Simulation summary

We ran PET-MAD-S 1.6 (machine-learned potential) on CaSr3F8 (Pm-3m) and found that its volume is 16 Å³ per atom.

When TaMoS2Se2 (P3m1) is calculated with PBE+D3(BJ), the volume is 19 Å³ per atom.

When FeNa2O3 (Cmc2_1) is calculated with PBEsol, the lattice constant a is 10.22 Å, the lattice constant b is 6.484 Å, the lattice constant c is 5.061 Å, the density is 2.966 g/cm³, the mean distance to the nearest neighbour is 1.928 Å and the shortest distance from Na to its first shell of neighbours is 2.297 Å.

When Nb2CN (R-3m) (under biaxial strain of -1% in the (10-10) plane) is calculated with SevenNet-0 (machine-learned potential), the volume is 11 Å³ per atom.

When Sc3GaO6 (R3) is calculated with SevenNet-l3i5 (machine-learned potential), the formation energy is -3.1 eV per atom.

We ran SCAN on MAB phase AlMo2B2 (Cmmm) and found that its calculated band gap is 0.0 eV.

When TiHfS4 (P-3m1) is calculated with r²SCAN+D3(BJ)-ATM, the volume is 21 Å³ per atom.

We ran PBE+D3(BJ) on CaLi4N2 (I4_1/amd) (under biaxial strain of -1.2% in the (001) plane) and found that its energy relative to the unstrained cell is 1.825 meV/atom and its mean in-plane stress, positive in tension is -2.057 GPa.